- amorphous SiO2 with 4.1 OH/nm², band of the Si-O stretch of OH bonded to Si (mixed with the bend of OH bonded to Si; motion of the slab's own bonds; the highest in wavenumber of 3 such; one mode per cell) at the reacting site before the step O-H* + O-SiMe2(NMe2)* → (O)2SiMe2* + HNMe2 (earlier: SiMe2(NMe2)2 binds at O-H and loses NMe2 as HNMe2), in-plane cell area of 1.5 nm²: PBEsol (remark: such values missed their lab check in r2SCAN+rVV10; one small patch, and a learned potential made the glass) harmonic wavenumber 1054 cm-1